{"compound": "Y2CaO4", "space_group": "Cmcm, orthorhombic", "system": "O self-interstitial (O_i)", "method": "r2SCAN with HSE06 band edges", "N_unpaired (q = +1)": 1, "N_unpaired (q = 0)": 0.00, "N_unpaired (q = -2)": 0.00}
{"compound": "BeMgS2", "space_group": "I-42d, tetragonal", "system": "Mg self-interstitial (Mg_i)", "method": "r2SCAN with HSE06 band edges", "remark": "further charges may be stable", "N_unpaired (q = +2)": 0.00, "N_unpaired (q = +1)": 1}
{"compound": "α-SrCN2", "space_group": "Pnma", "system": "Y on Sr's site", "method": "r2SCAN with HSE06 band edges", "remark": "further charges may be stable", "N_unpaired (q = +1)": 0.00, "N_unpaired (q = 0)": 1}
{"compound": "Zn4B6O13", "space_group": "I-43m, cubic", "system": "missing Zn atom (v_Zn)", "method": "r2SCAN with HSE06 band edges", "N_unpaired (q = +2)": 2, "N_unpaired (q = +1)": 1, "N_unpaired (q = -1)": 1, "N_unpaired (q = -2)": 0.00}
{"compound": "InMg2CuS4", "space_group": "I-42m, tetragonal", "system": "substitutional Al impurity at the Mg site (Al_Mg)", "method": "r2SCAN with HSE06 band edges", "remark": "further charges may be stable", "N_unpaired (q = +1)": 0.00, "N_unpaired (q = 0)": 1}
{"compound": "thenardite-type silver sulfate", "system": "missing Ag atom (v_Ag)", "method": "r2SCAN with HSE06 band edges", "remark": "further charges may be stable", "N_unpaired (q = 0)": 1, "N_unpaired (q = -1)": 0.00}
{"compound": "ZnO", "space_group": "F-43m", "system": "Zn vacancy", "method": "r2SCAN with HSE06 band edges", "N_unpaired (q = -1)": 1, "N_unpaired (q = -2)": 0.00}
{"compound": "Ba3V2O8", "space_group": "R-3m", "system": "interstitial O", "method": "r2SCAN with HSE06 band edges", "N_unpaired (q = +2)": 0.00, "N_unpaired (q = +1)": 1, "N_unpaired (q = 0)": 0.00, "N_unpaired (q = -1)": 1, "N_unpaired (q = -2)": 0.00}
{"compound": "β-germanium diselenide", "system": "substitutional Ga impurity at the Ge site (Ga_Ge), Wyckoff position 4e at (0.33, 0.69, 0.23)", "method": "r2SCAN+rVV10 with HSE06 band edges", "N_unpaired (q = +1)": 0.00, "N_unpaired (q = 0)": 1, "N_unpaired (q = -1)": 0.00}
{"compound": "CaSnO3", "space_group": "Pnma", "system": "N on O's site, site 8d at 0.2 0.55 0.7", "method": "r2SCAN with HSE06 band edges", "N_unpaired (q = +3)": 2, "N_unpaired (q = +2)": 1, "N_unpaired (q = +1)": 2, "N_unpaired (q = 0)": 1, "N_unpaired (q = -1)": 0.00}
{"compound": "SnMg2SiP4", "space_group": "I-4, tetragonal", "system": "substitutional Sb impurity at the Sn site (Sb_Sn)", "method": "r2SCAN with HSE06 band edges", "N_unpaired (q = +1)": 0.00, "N_unpaired (q = 0)": 1, "N_unpaired (q = -1)": 0.00}
{"compound": "β-potassium carbonate", "space_group": "C2/c, monoclinic", "system": "Li interstitial (Li_i)", "method": "r2SCAN with HSE06 band edges", "remark": "further charges may be stable", "N_unpaired (q = +1)": 0.00, "N_unpaired (q = 0)": 1}
{"compound": "ordered Cd0.25Zn0.75Se", "space_group": "P-43m, cubic", "system": "substitutional Cr impurity at the Zn site (Cr_Zn)", "method": "r2SCAN with HSE06 band edges", "N_unpaired (q = +1)": 3, "N_unpaired (q = 0)": 4, "N_unpaired (q = -1)": 5}
{"compound": "ScBa2O3F", "space_group": "I4mm, tetragonal", "system": "antisite O on the F sublattice (O_F)", "method": "r2SCAN with HSE06 band edges", "remark": "further charges may be stable", "N_unpaired (q = 0)": 1, "N_unpaired (q = -1)": 0.00}
{"compound": "rubidium tetrabromoaurate", "space_group": "P2_1/c, monoclinic", "system": "substitutional O impurity at the Br site (O_Br), Wyckoff position 4e at (0.46, 0.7, 0.33)", "method": "r2SCAN+rVV10 with HSE06 band edges", "N_unpaired (q = +1)": 0.00, "N_unpaired (q = 0)": 1, "N_unpaired (q = -1)": 0.00}
{"compound": "PbAs2O6", "space_group": "P-31m, trigonal", "system": "As self-interstitial (As_i)", "method": "r2SCAN with HSE06 band edges", "N_unpaired (q = +3)": 0.00, "N_unpaired (q = +1)": 0.00, "N_unpaired (q = 0)": 1, "N_unpaired (q = -1)": 0.00}
{"compound": "hafnium oxide", "space_group": "Pca2_1, orthorhombic", "system": "missing Hf atom (v_Hf)", "method": "r2SCAN with HSE06 band edges", "N_unpaired (q = +3)": 1, "N_unpaired (q = +1)": 1, "N_unpaired (q = 0)": 0.00, "N_unpaired (q = -1)": 1, "N_unpaired (q = -3)": 1, "N_unpaired (q = -4)": 0.00}
{"compound": "CuY3GeS7", "space_group": "P6_3, hexagonal", "system": "missing Y atom (v_Y)", "method": "r2SCAN with HSE06 band edges", "remark": "further charges may be stable", "N_unpaired (q = +3)": 0.00, "N_unpaired (q = +1)": 0.00, "N_unpaired (q = -1)": 0.00, "N_unpaired (q = -2)": 1, "N_unpaired (q = -3)": 0.00}
{"compound": "orthorhombic calcium silicon nitride", "system": "Si self-interstitial (Si_i)", "method": "r2SCAN with HSE06 band edges", "N_unpaired (q = -4)": 0.00}
{"compound": "uranium trioxide", "space_group": "Pm-3m, cubic", "system": "Li interstitial (Li_i)", "method": "r2SCAN with HSE06 band edges", "remark": "The perfect crystal gains by a distortion that a defect or a carrier set off in another calculation, so it is probably unstable at 0 K, and these numbers are for the undistorted form", "N_unpaired (q = +1)": 0.00, "N_unpaired (q = 0)": 1}
{"compound": "BeZnSi2As4", "space_group": "I-4", "system": "Mn on Zn's site", "method": "r2SCAN with HSE06 band edges", "remark": "further charges may be stable", "N_unpaired (q = 0)": 5}
{"compound": "ordered Ga0.2Al0.8P", "space_group": "Imm2, orthorhombic", "system": "antisite P on the Al sublattice (P_Al), 4d site at (0, 0.4, 0)", "method": "r2SCAN with HSE06 band edges", "N_unpaired (q = +2)": 0.00, "N_unpaired (q = +1)": 1, "N_unpaired (q = 0)": 0.00, "N_unpaired (q = -1)": 1}
{"compound": "orthorhombic GaScSr2O5", "system": "missing Ga atom (v_Ga)", "method": "r2SCAN with HSE06 band edges", "remark": "further charges may be stable", "N_unpaired (q = +3)": 0.00, "N_unpaired (q = +2)": 1, "N_unpaired (q = +1)": 2, "N_unpaired (q = 0)": 1, "N_unpaired (q = -2)": 1, "N_unpaired (q = -3)": 0.00}
{"compound": "collinsite (Ca2Mg(PO4)2·2H2O)", "system": "O self-interstitial (O_i)", "method": "r2SCAN with HSE06 band edges", "N_unpaired (q = +1)": 1, "N_unpaired (q = 0)": 0.00, "N_unpaired (q = -2)": 0.00}
{"compound": "KHfS2F", "space_group": "P21/m", "system": "V on Hf's site", "method": "r2SCAN with HSE06 band edges", "N_unpaired (q = +1)": 0.00, "N_unpaired (q = 0)": 1, "N_unpaired (q = -1)": 2, "N_unpaired (q = -2)": 3}
{"compound": "orthorhombic silicon diarsenide", "system": "substitutional C impurity at the As site (C_As), 4h site at (0.05, 0.89, 0.5)", "method": "r2SCAN+rVV10 with HSE06 band edges", "N_unpaired (q = 0)": 1, "N_unpaired (q = -1)": 0.00}
{"compound": "Al14Ca11O32", "space_group": "C2, monoclinic", "system": "missing Al atom (v_Al), at (0, 0.74, 0), Wyckoff 2a", "method": "r2SCAN with HSE06 band edges", "remark": "further charges may be stable", "N_unpaired (q = +1)": 0.00, "N_unpaired (q = 0)": 1, "N_unpaired (q = -1)": 0.00, "N_unpaired (q = -2)": 1, "N_unpaired (q = -3)": 0.00}
{"compound": "ordered Mg0.25Hg0.75S", "space_group": "P-43m, cubic", "system": "substitutional Ce impurity at the Hg site (Ce_Hg)", "method": "r2SCAN+rVV10 with HSE06 band edges", "remark": "further charges may be stable", "N_unpaired (q = +2)": 0.00, "N_unpaired (q = +1)": 1}
{"compound": "MgSrB2O5", "space_group": "P2_1/c, monoclinic", "system": "substitutional N impurity at the O site (N_O), Wyckoff position 4e at (0.28, 0.08, 0.55)", "method": "r2SCAN with HSE06 band edges", "N_unpaired (q = +1)": 0.00, "N_unpaired (q = 0)": 1, "N_unpaired (q = -1)": 0.00}
{"compound": "GaAl2N3", "space_group": "Cc", "system": "interstitial N", "method": "r2SCAN with HSE06 band edges", "remark": "further charges may be stable", "N_unpaired (q = +3)": 0.00, "N_unpaired (q = +2)": 1, "N_unpaired (q = +1)": 2, "N_unpaired (q = 0)": 1, "N_unpaired (q = -1)": 0.00}
{"compound": "chalcopyrite copper aluminum diselenide", "system": "missing Al atom (v_Al)", "method": "r2SCAN with HSE06 band edges", "remark": "further charges may be stable", "N_unpaired (q = -1)": 2, "N_unpaired (q = -2)": 1, "N_unpaired (q = -3)": 0.00}
{"compound": "silicon dicarbodiimide", "space_group": "Pn-3m, cubic", "system": "missing N atom (v_N)", "method": "r2SCAN with HSE06 band edges", "remark": "The perfect crystal gains by a distortion that a defect or a carrier set off in another calculation, so it is probably unstable at 0 K, and these numbers are for the undistorted form; From another starting structure this defect rearranged the whole cell, so a lower form exists, its energies are upper limits, and its levels may be wrong", "N_unpaired (q = +1)": 0.00, "N_unpaired (q = 0)": 1, "N_unpaired (q = -1)": 0.00}